Compound & Space group & Functional & Result \\
\hline
InGa$_2$AlAs$_4$ & I-4 & DFT-PBEsol & elastic stiffness constant C$_{33}$ 98.61 GPa; elastic stiffness constant C$_{44}$ 47.94 GPa; polycrystalline Poisson's ratio ν (Hill average) 0.264; empirically estimated Vickers hardness 5.601 GPa; polycrystalline longitudinal sound velocity 4.802 km s⁻¹; speed of sound (shear waves, polycrystal) 2.718 km s⁻¹ \\
ZnCdSb4 & Pc & PET-OMat-S (machine-learned potential) & speed of sound (shear waves, polycrystal) 1.750 km s⁻¹; Debye characteristic temperature from elastic data 177.8 K \\
Ga4Al3N3Sb4 & R3m & DFT-PBEsol & mean atomic volume 20.0 Å^3/atom \\
AuSbO$_4$ & I-4 & DFT-HSE06 & calculated energy gap 3.38 eV \\